{"compound": "4H-SiC (P63mc) doped with 3.8×10²⁰ cm⁻³ Te (0.781% of the C sublattice)", "system": "neutral dopants in a periodic cell, on a hexagonal site adjacent to 4 Si, pure-host r2SCAN lattice, site symmetry m, spin-orbit coupling excluded", "method": "TASK on r2SCAN geometries", "remark": "not checked against measurements; another form is close in energy, and other methods may prefer it", "dopant-induced shift of the lowest CBM sublevel [eV]": -0.976, "spectral weight of the lowest level of the split conduction band edge [%]": 8, "change in energy on doping of the second-lowest level arising from the conduction band edge splitting [eV]": -0.021, "fraction of conduction-band-edge spectral weight in the second lowest of the split levels [%]": 83}
{"compound": "magnesium-doped 3C-SiC (F-43m) with [Mg_C] = 7.6×10²⁰ cm⁻³ (1.56% of that sublattice)", "system": "non-SOC calculation, ordered array of charge-neutral dopants, undoped r2SCAN cell parameters, dopant point group 3m", "method": "TASK on r2SCAN geometries", "remark": "not checked against measurements; another form is close in energy, and other methods may prefer it", "dopant-induced shift of the lowest CBM sublevel [eV]": -0.421, "spectral weight of the lowest level of the split conduction band edge [%]": 9, "change in energy on doping of the second-lowest level arising from the conduction band edge splitting [eV]": 0.007, "fraction of conduction-band-edge spectral weight in the second lowest of the split levels [%]": 89}